Simulation summary

Within r2SCAN, substitutional titanium (Ti_Zn) near the interface in an amorphous HfO2-on-InGaZn4O7 stack, both layers amorphous (at a depth of 2.0 Å in amorphous InGaZn4O7 from interface 1) (remark: one site in one model; shallow levels aren't counted) is found to have a stable charge across the gap of amorphous InGaZn4O7 of 2 e.
Within r2SCAN, Al on Zn's site with added H near the interface of amorphous Al2O3 on amorphous InGaZn4O7 (2.3 Å into the amorphous InGaZn4O7 from interface 1) (remark: one site in one model; shallow levels aren't counted) is found to have a stable charge across the gap of amorphous InGaZn4O7 of 2 e.